Computed values

| Crystal | Space group | System | Functional | Remark | Result |
|---|---|---|---|---|---|
| ZrAgCu | P-6m2, no. 187 | neutral Zr on the Ag site, 36-atom cell | DFT (PBEsol) | - | density of states N(E) averaged over approximately EF ± 0.4 eV 0.690 states/eV per atom |
| RbO3(001) slab | P2_1/c, no. 14 | 7.4 Å film | DFT (PBEsol) | - | ionization potential (IP) 4.15 eV |
| Hf2Zr2TiSe10 | P3m1 | neutral Ti-on-Hf antisite (site 1 of 2), 45-atom cell, from the pure elements | rVV10 | - | formation enthalpy 0.70 eV |
| In6P4AsSb | P3m1, no. 156 | neutral In vacancy (site 1 of 6), 36-atom cell | HSE12 | doubtful: the moment doesn't fit the electron count, so bands are partly filled on this k-mesh | theoretical energy gap between occupied and unoccupied states 0.000 eV; net magnetic moment of the simulation cell (spin only) 2 μB; largest on-site spin moment 0.436 μB |
| GeBi3O7 | C222_1, no. 20 | - | r2SCAN meta-GGA | - | a-axis length 7.678 angstrom; b 10.51 angstrom; cell length c 7.480 angstrom; density 8.931 g/cc; mean NN distance 2.079 angstrom; mean bond length at the Ge site for 6-fold coordination 1.936 angstrom |
| NiAu2In | - | (100) film, about 8 Å thick ({110} on the underlying tetragonal axes) | HSEsol | - | theoretical electronic band gap 0.00 eV |
| Ga7AlN6P2 | Pm | neutral Ga vacancy (site 4 of 5), 32-atom cell | r2SCAN meta-GGA | - | avg. 1NN radial relaxation around the defect (+ outward, − inward) 0.112 angstrom; largest host-atom relaxation distance 0.498 angstrom |
| CaYS2(11-20) slab | P6_3/mmc, no. 194 | 5.8 Å film | r2SCAN meta-GGA | - | mean NN distance 2.687 angstrom; film thickness (nucleus to nucleus) 3.929 angstrom; min. internuclear distance 2.646 angstrom |
| YI3 | R-3, no. 148 | nanosheet, 1 layer | SCAN+rVV10 | - | formation energy per atom -1.82 eV atom⁻¹ |
| MnFe3Co2(010) slab | Cmmm, no. 65 | 6.0 Å film | HSE06 hybrid DFT | doubtful | vacuum work function 4.77 eV |
| ScAgSe2(001) slab | P2_12_12_1, no. 19 | 19.6 Å film | r2SCAN-L | - | CBM depth below vacuum 4.72 eV |
| NbVO5 | Pnma, no. 62 | Sn dopant on a Nb site, 1 in 4 | r2SCAN meta-GGA | - | a-axis length 11.96 angstrom; b 5.570 angstrom; cell length c 7.002 angstrom; avg. dopant–NN distance (6 neighbors) 2.029 angstrom; relative variation of the volume per atom 1.050 % |
| BaScAu | P4/nmm, no. 129 | - | PET-OMAD-S (machine-learned potential) | - | elastic tensor component C44 12.31 GPa; Poisson's ratio from the Hill-averaged bulk and shear moduli 0.353; isotropic aggregate VP 2.810 km s⁻¹; transverse wave speed cT in a polycrystalline solid 1.338 km s⁻¹; ΘD (elastic) 146.2 K |
| Hf3Zr3IrSb2 | P31m, no. 157 | neutral Zr on the Hf site, 27-atom cell, from the pure elements | vdW-DF3-opt1 | doubtful: it includes the strain energy of another functional's geometry | formation enthalpy -0.06 eV |
| In5GaSe6 | P3m1, no. 156 | neutral Ga on the In site (site 4 of 5), 36-atom cell, from the pure elements | r2SCAN+D3(BJ)-ATM+SOC | - | formation enthalpy 0.04 eV |
| Ni2V2O7 | C2/c, no. 15 | - | HSEsol | not the ground state | largest on-site spin moment 1.708 μB |
| Ge2Si7C(11-20) slab | R3m, no. 160 | 7.5 Å film | r2SCAN meta-GGA | - | mean NN distance 2.188 angstrom; film thickness (nucleus to nucleus) 6.992 angstrom; min. internuclear distance 1.794 angstrom |
| Cd4S3Se | P-4m2 | neutral S vacancy (site 2 of 2), 32-atom cell | r2SCAN meta-GGA | - | avg. 1NN radial relaxation around the defect (+ outward, − inward) -0.257 angstrom; largest host-atom relaxation distance 0.732 angstrom |
| ordered Hf0.5Ti0.5NiSi0.5Ge0.5 | Cm, no. 8 | - | HSE06 hybrid DFT | - | formation energy per atom -0.83 eV atom⁻¹ |
| KHgTlTe(110) slab | F-43m, no. 216 | 11.3 Å film | HSE06 hybrid DFT | doubtful: the cells may differ in a second way, such as a distortion that only some of them made, so their differences needn't come from the stated change | CBM depth below vacuum 2.42 eV |
| Zr3Ru2NiGa3 | P-62m | (10-10) surface, 18.4 Å film | HSE06 hybrid DFT | doubtful: it includes the strain energy of another functional's geometry | surface energy σ 2.17 J m⁻² |
| MgCuSb | P63mc | (10-10) surface, 3.7 Å film | r2SCAN+SOC | - | theoretical electronic band gap 0.00 eV |
| K4TlInCl6 | C2/m, no. 12 | - | HSE06 hybrid DFT | - | mean atomic volume 32.7 Å³ per atom |
| LiSnBr3(11-20) slab | R3c, no. 161 | 14.4 Å film | PET-OMAD-S (machine-learned potential) | - | surface energy σ 0.18 J m⁻² |
| ScCuOS | R-3m, no. 166 | - | MACE-MPA-0+D3(BJ) (machine-learned potential) | - | formation energy per atom -2.07 eV atom⁻¹ |
| Ti2Al2Hf2C5 | R-3m, no. 166 | neutral Hf vacancy, 33-atom cell | r2SCAN meta-GGA | - | avg. 1NN radial relaxation around the defect (+ outward, − inward) 0.164 angstrom; largest host-atom relaxation distance 0.205 angstrom |
| Cr4AlB6 | Cmmm, no. 65 | In dopant on an Al site, 1 in 4 | r2SCAN meta-GGA | - | density of states N(E) averaged over approximately EF ± 0.4 eV 0.467 states/eV per atom |
| ZnPbSe2 | P4/mmm, no. 123 | - | DFT-LDA | - | bulk modulus 66 GPa |
| PrSn2 | Cmmm, no. 65 | - | DFT (PBEsol) | - | a-axis length 4.525 angstrom; b 14.79 angstrom; cell length c 4.645 angstrom; density 8.080 g/cc; mean NN distance 3.177 angstrom; min. internuclear distance 3.169 angstrom |
| LiBrF4 | I-4, no. 82 | neutral Br self-interstitial, 48-atom cell, from the pure elements | HSE06 hybrid DFT | doubtful: it includes the strain energy of another functional's geometry | formation enthalpy 2.73 eV |
| Sc6AsS5 | C2/m, no. 12 | Ti dopant on a Sc site (site 2 of 2), 16.7% Ti | vdW-DF2 | - | density of states N(E) averaged over approximately EF ± 0.4 eV 0.620 states/eV per atom |
| La3BiO3 | C2/m, no. 12 | S dopant on an O site (site 3 of 3), 16.7% S | evGW0@PBEsol | - | theoretical max. energy gap near EF 0.903 eV; theoretical energy gap between occupied and unoccupied states 0.903 eV |